First-principles data

Hf2ZrTiO8 (I-4, No. 82), biaxially strained by -1.2% in the (100) plane by DFT-HSE06 → theoretical smallest direct gap 5.290 eV
Zn2NI (P3m1, No. 156) by DFT-HSE06 → theoretical smallest direct gap 1.258 eV